DFT results

* monoclinic HfO2, Sc_Hf–Zr_Hf complex, charge 0, spin 1/2, about C1 symmetry, nucleus: Sc with 7 O at 2.06 to 2.33 Å, part of the defect, 2.19 Å from the atom with the most spin: PBEsol on HSE06 geometries net spin on the atom (in its Voronoi cell) -0.009 electrons